First-principles data

When non-polar orthorhombic (Pbcn) HfO2 with La on 3.12% of the cation sites and F on 1.56% of the anion sites (stress-free, one quasi-random Hf31LaO63F cell) is calculated with r2SCAN+rVV10, the effective coordination number of La is 5.9, the mean bond length of La is 2.344 Å, the effective coordination number of Hf is 5.8, the mean bond length of Hf is 2.082 Å, the effective coordination number of O is 2.9 and the mean bond length of O is 2.083 Å. When tetragonal (P42/nmc) HfO₂ doped with 3.12 at.% Si (cation basis) (0 GPa, Hf₃₁SiO₆₄ quasirandom supercell, single configuration) is calculated with DFT (LDA) (remark: the same calculation in r2SCAN+rVV10 missed its lab check), the energy relative to the polar Pca21 phase is 22.6 meV per formula unit. When a free-standing (101) slab of polar orthorhombic (Pca21) ZrO₂ with 8 cation layers (polar along c, added NH₂⁻/H⁺ ion pairs at 1 per 37 Å² cell, anion on the positive face and cation on the negative) is calculated with r2SCAN+rVV10 (remark: not checked against measurements), the effective coordination number in cation layer 7 (counted from the polarization's positive face) is 6.4 and the effective coordination number in cation layer 8 (counted from the polarization's positive face) is 5.0. We ran r2SCAN-D4//PBE0-D3(BJ) on the gas-phase reaction AlH2(NHtBu) → AlH2(NH2) + Me2C=CH2 (remark: not checked against measurements) and found that its activation enthalpy at 298 K (one step) is 296.1 kJ/mol. When Si₂H₆* → SiH₃SiH₂* + H* on Mo(110) already carrying 4.5 × 10¹⁴ N(CH₃)₂/cm² (1.12 nm² surface supercell) is calculated with optB88-vdW//rev-vdW-DF2 (remark: not checked against measurements; it may split as it lands; the layer rearranges into a higher form than its reference, and a lower one may exist; an adsorbed state may be short-lived), the reaction energy (each species adsorbed separately) is -1.56 eV. We ran r2SCAN+rVV10 on bismuth-doped Hf₀.₅Zr₀.₅O₂, antipolar orthorhombic phase (Pbca), 18.8% of cation sites doped, 4.69% of oxygen sites vacant as compensation (0 GPa, Hf₁₃Zr₁₃Bi₆O₆₁ quasirandom supercell, single configuration) and found that its volume per cation site is 34.73 Å³. When the gas-phase EI fragmentation CdI₂ + e⁻ → [CdI]⁺ + I + 2e⁻ is calculated with B2GP-PLYP-D3(BJ)//ωB97X-D3(BJ) (remark: not checked against measurements), the thermochemical threshold energy at 0 K is 10.95 eV. We ran r2SCAN+rVV10//rev-vdW-DF2 on the VSi₂(11-21) surface [P6₂22] (outer planes as cut: VSi2/VSi2/VSi/Si at depths of 0.0/0.4/0.7/0.8 Å) (remark: not checked against measurements) and found that its surface energy is 2.30 J/m². We ran scalar-relativistic LDA on an isolated pair of neutral F and As atoms (lowest electronic state found, head-on collision, by centre-of-mass energy) (remark: not checked against measurements) and found that its distance of closest approach (at 1000 eV) is 0.4184 Å and its distance of closest approach (at 3000 eV) is 0.2732 Å. We ran r2SCAN+rVV10 on an inhibitor layer of 3-hexyne (bound by hexyne → C6H9* + ½ H2) on bare (110) face of tungsten (1.48 nm² surface unit cell) (remark: this method missed its lab check on layers' densities and losses) and found that its reaction energy per added molecule (from 0 to 0.7 per nm²) is -4.07 eV, its reaction energy per added molecule (from 0.7 to 1.3 per nm²) is -4.23 eV, its reaction energy per added molecule (from 1.3 to 2 per nm²) is -3.99 eV, its reaction energy per added molecule (from 2 to 2.7 per nm²) is -4.01 eV, its reaction energy per added molecule (from 2.7 to 3.4 per nm²) is -2.66 eV and its reaction energy per added molecule (from 3.4 to 4 per nm²) is -0.31 eV. When F_i in amorphous InGaZnO₄ with a low mass density of 5.24 g/cm³ (fluoride site at q = -1, bond lengths F–Zn 1.96 Å and F–In 2.17 Å, EF at the CBM, referenced to ½F₂) is calculated with DD-PBE0 (remark: a learned potential made the glass; not checked against measurements; one site in one model), the formation energy (charge -1) is -3.91 eV. When Al vacancy in Pd2Al3 [P-3m1] (the 2d Al site) is calculated with LAK + defect scattering theory (remark: not checked against measurements), the residual resistivity in the dilute limit (averaged over directions) is 16.5 μΩ cm per at.%.